First-principles data

Rh, (111) film, about 11 Å thick, with Au for the outermost Rh / DFT-PBEsol / average DOS within approximately ±0.2 eV of the Fermi level 1.137 states/eV per atom
monoclinic In<sub>3</sub>GaTe<sub>2</sub>SeS (Cm, monoclinic) / r²SCAN+D3(BJ) / orientationally averaged effective hole mass (harmonic average) 0.237 m₀ / mixing energy relative to In<sub>4</sub>Te<sub>2</sub>SeS and Ga<sub>4</sub>Te<sub>2</sub>SeS in the Cm structure -2.033 meV/atom